The etch step (*O)2Si(OH)2 + HCOOH(g) → (*O)Si(OCHO)(OH)2 + *OH (HCOOH breaking the Si-O back bond; once the site has reacted with 1 H2O) on amorphous SiO2 with 4.1 OH per nm² (at the Si that starts bonded to O at 1.61, O at 1.63, O at 1.63 and O at 1.63 Å, whose 1.63 Å bond breaks, 1.45 nm² cell) was studied in r²SCAN+rVV10 (remark: one patch of a glass that a learned potential made; one site of one small amorphous model; the surface is metastable, as it has a lower form), where its calculated Eg of the thin slab before reaction, surface states included equals 6.30 eV, its calculated gap between the highest occupied and lowest unoccupied levels of the thin slab at the TS, including surface states equals 5.75 eV and its calculated band gap of the thin slab with adsorbed products, including surface states equals 5.85 eV.